- Au6GaSn [No. 148]: DFT (r2SCAN) shear modulus 17.9 GPa, Young's modulus 50.8 GPa, Poisson ratio 0.42, density 15.2 g/cm³, hydrostatic bulk modulus 102 GPa, universal anisotropy index 0.61
- YBiTe3 [No. 160]: r2SCAN+rVV10 shifted to the HSE06 gap refractive index at long wavelengths 3.72, electronic permittivity 13.8, refractive index at 589 nm 4.68, birefringence at long wavelengths 0.156, birefringence at 589 nm 0.248, onset of direct absorption at 1 per μm 1.41 eV
- BaNp2F8 [C2/m]: r2SCAN+U volume 15.7 Å³/atom
- ordered Mg0.5Zn0.5Se0.5S0.5 [No. 156]: DFT (r2SCAN) quadrupole coupling size (Zn) 2.67 MHz, highest NQR line (Zn) 0.802 MHz, field gradient Vzz (Se) -6.69 ×10²¹ V/m², field gradient's asymmetry (Se) 0.00, field gradient Vzz (S) 3.25 ×10²¹ V/m², field gradient's asymmetry (S) 0.00